With r2SCAN+rVV10, we obtain for AlN(0001) with three F for every four top Al atoms, after adsorption of 4.0 HF per nm² (in-plane supercell area: 1.00 nm2) (remark: a rebuilt layer, which a real surface needn't reach; the polar slab has an unscreened field) a mean atoms-in-molecules (AIM) charge on added F attached to 2 Al and sitting more than 0.6 Å below the highest of them of -0.92 e and a d_avg(F–Al) for introduced F bound to 2 Al (the highest of them more than 0.6 Å above that F) of 1.795 Å.
With r2SCAN+rVV10, we obtain for initially bare 4H-SiC(11-20), after adsorbing 3.7 S per nm² (1.07 nm² cell) a mean QTAIM charge of added S bound to 1 C and 2 Si of -0.51 e, a mean S-Si bond length for added S bonded to 1 C and 2 Si of 2.505 Å and a mean S–C distance for added S bonded to 1 C and 2 Si of 1.859 Å.
With r2SCAN+rVV10, we obtain for hydroxylated α-Al2O3(1-102), with 4.1 terminal OH and 4.1 bridging OH per nm², after replacing 5.8 OH per nm² by Br (in-plane supercell area: 1.22 nm2) (remark: a rebuilt layer, which a real surface needn't reach; the starting surface has a lower form) a mean Bader charge of added Br bonded to 2 Al of -0.77 e and a ⟨d(Br–Al)⟩ for added Br bonded to 2 Al of 2.548 Å.
Calculations on O-adsorbed Nb(110) (θ = 19.6 O/nm², initially adsorbate-free surface) (in-plane supercell area: 0.92 nm2) with r2SCAN+rVV10 (remark: a rebuilt layer, which a real surface needn't reach) yield a mean atoms-in-molecules (AIM) charge on added O attached to 5 Nb and sitting more than 0.6 Å below the highest of them of -1.33 e and a d_avg(O–Nb) for introduced O bound to 5 Nb (the highest of them more than 0.6 Å above that O) of 2.146 Å.
Calculations on GaN(101̄0) with 1.0 × 10¹⁴ NH₂ cm⁻² replaced by Cl, starting from one NH₂ per top Ga and one H per top N (in-plane supercell area: 0.99 nm2) with r2SCAN+rVV10 yield a mean Bader charge of added Cl bonded to 1 Ga of -0.67 e and a ⟨d(Cl–Ga)⟩ for added Cl bonded to 1 Ga of 2.226 Å.
With r2SCAN+rVV10, we obtain for initially bare tetragonal SrTiO3(001), SrO-ended, after replacing 9.9 O per nm² by S (in-plane supercell area: 1.21 nm2) (remark: the slab may be too thin; this coverage is unstable against its neighbours, or a lower structure was missed) a mean QTAIM charge of added S bound to 4 Sr and 1 Ti of -1.28 e, a mean S-Ti bond length for added S bonded to 4 Sr and 1 Ti of 2.508 Å and a mean S–Sr distance for added S bonded to 4 Sr and 1 Ti of 2.829 Å.
With r2SCAN+rVV10, we obtain for Ge(100)-(2×1), with one H on each dimer atom, after replacing 1.6 H per nm² by F (1.28 nm² cell) a mean Bader charge of added F bonded to 1 Ge of -0.72 e and a ⟨d(F–Ge)⟩ for added F bonded to 1 Ge of 1.759 Å.
With r2SCAN+rVV10, we obtain for fluorinated bixbyite Y2O3(111), with 3.1 bridging F per nm², after adsorbing 4.1 HF per nm² (1.94 nm² cell) (remark: a rebuilt layer, which a real surface needn't reach) a mean Bader charge of added F bonded to 3 Y of -0.85 e and a ⟨d(F–Y)⟩ for added F bonded to 3 Y of 2.362 Å.